Simulation summary

PET-MAD-S 1.6 (machine-learned potential) run on intermetallic Pd2CoSn4 (space group C2/m), (001) plane strained biaxially by +3%, remaining dimensions unchanged finished: E_strain = 21.16 meV atom⁻¹, average in-plane stress (tensile positive) = 5.194 GPa
PET-OMat-S (machine-learned potential) run on intermetallic U2Ni2In (space group P4/mbm), (001) plane strained biaxially by +2.4%, remaining dimensions unchanged finished: E_strain = 15.14 meV atom⁻¹, average in-plane stress (tensile positive) = 5.024 GPa
PET-OMAD-S (machine-learned potential) run on Pb5SO8 (space group P2_1/c), (001) plane strained biaxially by +2%, remaining dimensions unchanged finished: E_strain = 2.621 meV atom⁻¹, average in-plane stress (tensile positive) = 1.050 GPa
PET-OMat-S (machine-learned potential) run on B7As3Sb4 (space group R3), ε_biax = -3.6% in the (0001) plane finished: E_strain = 39.90 meV atom⁻¹, average in-plane stress (tensile positive) = -11.61 GPa
MACE-MPA-0 (machine-learned potential) run on TaNb3Mo3Al (space group R3), +0.75% biaxial strain in the (11-20) plane finished: E_strain = 1.416 meV atom⁻¹, average in-plane stress (tensile positive) = 1.754 GPa
r2SCAN meta-GGA run on intermetallic V4CuNi3 (space group Fmm2), ε_biax = +1.5% in the (001) plane (remark: doubtful) finished: E_strain = 5.858 meV atom⁻¹
MACE-MPA-0 (machine-learned potential) run on gamma-TiCu (space group P4/nmm), +2.25% shear strain between [001] and [100] finished: E_strain = 1.931 meV atom⁻¹, shearing stress = 1.908 GPa
EAM (force field) run on intermetallic NiPtAu2Ag4 (space group Pm), ε_biax = +3% in the (001) plane finished: E_strain = 16.63 meV atom⁻¹, average in-plane stress (tensile positive) = 5.058 GPa
PET-OMat-S (machine-learned potential) run on BiTe (space group Fm-3m), +0.75% biaxial strain in the (001) plane finished: E_strain = 0.994 meV atom⁻¹, average in-plane stress (tensile positive) = 0.579 GPa
PET-OMat-S (machine-learned potential) run on intermetallic Ag2In2GaSn3 (space group C222), (100) plane strained biaxially by +2%, remaining dimensions unchanged (remark: doubtful: it relaxed to a cell whose proportions differ from the given one's by over 8%) finished: E_strain = 5.080 meV atom⁻¹, average in-plane stress (tensile positive) = 1.645 GPa
PET-OMat-S (machine-learned potential) run on Ag2CoSiTe4 (space group I-42m), ε_biax = +1.6% in the (001) plane finished: E_strain = 1.958 meV atom⁻¹, average in-plane stress (tensile positive) = 0.685 GPa
GGA-PBEsol run on Cs4K2SbP (space group P-6m2), uniaxially strained by +1% along [0001] finished: E_strain = 0.254 meV atom⁻¹, uniaxial normal stress (compression negative) = 0.193 GPa
BEEF-vdW run on In5SnSb2AsTe (space group P1), (001) plane strained biaxially by +3%, remaining dimensions unchanged finished: E_strain = 14.10 meV atom⁻¹, average in-plane stress (tensile positive) = 1.929 GPa
r2SCAN+D3(BJ) run on C10F8 (space group P2_1/c), uniaxially strained by +1.6% along [010] finished: E_strain = 0.065 meV atom⁻¹, uniaxial normal stress (compression negative) = 0.133 GPa
PET-MAD-S 1.6 (machine-learned potential) run on intermetallic Ta2W3Mo2 (space group R-3m), ε_biax = +2% in the (0001) plane finished: E_strain = 14.44 meV atom⁻¹, average in-plane stress (tensile positive) = 6.982 GPa
PET-MAD-S 1.6 (machine-learned potential) run on InGa6As5Bi2 (space group Imm2), +1.5% biaxial strain in the (001) plane finished: E_strain = 3.088 meV atom⁻¹, average in-plane stress (tensile positive) = 1.258 GPa
rVV10 run on tin scandium telluride SnSc6Te10 (space group R-3m), ε_biax = +3% in the (0001) plane finished: E_strain = 12.83 meV atom⁻¹, average in-plane stress (tensile positive) = 2.122 GPa
MACE-MPA-0 (machine-learned potential) run on Mn2CoGe (space group P4/mmm), -3% biaxial strain in the (001) plane finished: E_strain = 9.832 meV atom⁻¹, average in-plane stress (tensile positive) = -4.198 GPa
r2SCAN meta-GGA run on lutetium chromium carbide Lu2Cr2C3 (space group C2/m), ε_biax = +1.6% in the (100) plane finished: E_strain = 4.669 meV atom⁻¹, average in-plane stress (tensile positive) = 3.804 GPa
PET-OMat-S (machine-learned potential) run on strontium nickel ruthenium germanide SrNiRuGe2 (space group I-4m2), ε_biax = -1.6% in the (100) plane finished: E_strain = 4.054 meV atom⁻¹, average in-plane stress (tensile positive) = -2.225 GPa
GGA-PBEsol run on intermetallic Ca2Au5Al2 (space group P4/mmm), ε_biax = -1% in the (100) plane finished: E_strain = 1.586 meV atom⁻¹, average in-plane stress (tensile positive) = -1.305 GPa
MACE-MPA-0 (machine-learned potential) run on strontium iridium oxide SrIr2O6 (space group P-31m), uniaxially strained by +1.5% along [0001] finished: E_strain = 0.614 meV atom⁻¹, uniaxial normal stress (compression negative) = 0.889 GPa
r2SCAN meta-GGA run on Hg3Zn3Se4Te2 (space group P3m1), [0001] axis strained by -4.5%, remaining dimensions unchanged finished: E_strain = 17.56 meV atom⁻¹, uniaxial normal stress (compression negative) = -4.435 GPa
r2SCAN meta-GGA run on In3GaAs2Sb2 (space group Pmm2), ε_biax = +3% in the (001) plane finished: E_strain = 11.51 meV atom⁻¹, average in-plane stress (tensile positive) = 1.949 GPa
MACE-MPA-0 (machine-learned potential) run on uranium manganese germanide UMn2Ge2 (space group I4/mmm), ε_biax = +2.4% in the (001) plane finished: E_strain = 6.641 meV atom⁻¹, average in-plane stress (tensile positive) = 2.609 GPa
GFN1-xTB (tight binding) run on In4AlP4As (space group R3m), ε_biax = +2% in the (11-20) plane finished: E_strain = 6.807 meV atom⁻¹, average in-plane stress (tensile positive) = 2.136 GPa
PET-OMat-S (machine-learned potential) run on lanthanum scandium aluminum oxide LaScAl2O6 (space group P-3m1), uniaxially strained by +1.5% along [11-20] finished: E_strain = 0.979 meV atom⁻¹, uniaxial normal stress (compression negative) = 1.724 GPa
r2SCAN+D3(BJ) run on CS2 (space group Pa-3), +0.8% biaxial strain in the (001) plane finished: E_strain = 0.047 meV atom⁻¹, average in-plane stress (tensile positive) = 0.098 GPa
r2SCAN meta-GGA run on tungsten titanium iridium oxide WTiIr2O8 (space group Cmm2), ε_biax = -0.5% in the (100) plane finished: E_strain = 1.111 meV atom⁻¹, average in-plane stress (tensile positive) = -2.912 GPa
GGA-PBEsol run on lithium silver tantalum selenide LiAg2TaSe4 (space group I-4), uniaxially strained by -4.5% along [100] finished: E_strain = 3.793 meV atom⁻¹, uniaxial normal stress (compression negative) = -1.014 GPa
r2SCAN meta-GGA run on ilmenite-type CdSnO3, [11-20] axis strained by +2%, remaining dimensions unchanged finished: E_strain = 4.359 meV atom⁻¹, uniaxial normal stress (compression negative) = 5.303 GPa
GGA-PBEsol run on barium titanium oxide BaTi2O5 (space group C2/m), under +2.25% shear between [100] and [010] finished: E_strain = 1.667 meV atom⁻¹, shearing stress = 1.898 GPa